Calculated properties

| Compound | Theory | Remark | Calculated dielectric film band gap (E_g) [eV] |
|---|---|---|---|
| amorphous GeO2 on monolayer WS2 | dielectric-dependent PBE0 | a learned potential made the glass; this method failed its lab check | 6.645 |
| a-In0.7Ti0.3O1.2N0.3/4H-SiC | dielectric-dependent PBE0 | a learned potential made the glass | 2.748 |
| a-La0.7Sc0.3O1.5/InGaAs2 | dielectric-dependent PBE0 | a learned potential made the glass; this method failed its lab check | 5.173 |
| amorphous Mg0.5Y0.5O0.91N0.23 on monolayer WS2 | dielectric-dependent PBE0 | a learned potential made the glass; this method failed its lab check | 3.957 |
| a-Al0.9Ga0.1O1.5/4H-SiC | dielectric-dependent PBE0 | a learned potential made the glass | 6.799 |
| amorphous TaYO4 on GaN | dielectric-dependent PBE0 | a learned potential made the glass | 5.933 |
| a-Lu0.8Si0.2O1.6/GaN | dielectric-dependent PBE0 | a learned potential made the glass | 6.092 |
| a-Nb0.7Zr0.3O2.35/GaN | dielectric-dependent PBE0 | a learned potential made the glass | 5.317 |
| a-Al0.6In0.4O1.29N0.14/4H-SiC | dielectric-dependent PBE0 | a learned potential made the glass | 3.905 |
| a-La0.6Al0.4O1.09N0.27/GaN | dielectric-dependent PBE0 | a learned potential made the glass | 4.430 |
| amorphous SiZrO4 on InP | dielectric-dependent PBE0 | a learned potential made the glass; this method failed its lab check | 7.308 |
| a-Ti0.6Sr0.4O1.6/Si | dielectric-dependent PBE0 | a learned potential made the glass; this method failed its lab check | 5.617 |
| a-Si0.8B0.2O1.9/InGaAs2 | dielectric-dependent PBE0 | a learned potential made the glass; this method failed its lab check | 10.119 |
| a-Si0.6Ga0.4O1.8/4H-SiC | dielectric-dependent PBE0 | a learned potential made the glass | 7.314 |
| amorphous Si1O0.44N1.04 on 3C-SiC | dielectric-dependent PBE0 | a learned potential made the glass; this method failed its lab check | 5.788 |
| amorphous Al2Hf2O7 on monolayer MoTe2 | dielectric-dependent PBE0 | a learned potential made the glass; this method failed its lab check | 6.642 |
| amorphous Si2Tm2O7 on 4H-SiC | dielectric-dependent PBE0 | a learned potential made the glass; 4f levels left out | 7.297 |
| amorphous Hf0.9Al0.1O1.95 on Ge | dielectric-dependent PBE0 | a learned potential made the glass; this method failed its lab check | 6.067 |
| a-Nb0.9Zr0.1O2.45/GaN | dielectric-dependent PBE0 | a learned potential made the glass | 5.381 |
| a-Zr0.9Ba0.1O1.9/4H-SiC | dielectric-dependent PBE0 | a learned potential made the glass | 5.571 |
| a-Si0.6Ta0.4O1.6N0.4/ML WS2 | dielectric-dependent PBE0 | a learned potential made the glass; this method failed its lab check | 5.468 |
| amorphous Ho0.7Ta0.3O1.8 on 4H-SiC | dielectric-dependent PBE0 | a learned potential made the glass; 4f levels left out | 6.046 |
| amorphous Ti0.5Y0.5O1.27N0.32 on monolayer MoS2 | dielectric-dependent PBE0 | a learned potential made the glass; this method failed its lab check | 4.243 |
| a-Si0.7Zr0.3O2/GaN | dielectric-dependent PBE0 | a learned potential made the glass | 8.191 |